Computed values

RhCuAl4(100) (I422, #97) (12.0 Å thick film) was studied in DFT (PBE) (remark: doubtful), where its surface energy equals 1.62 J/m².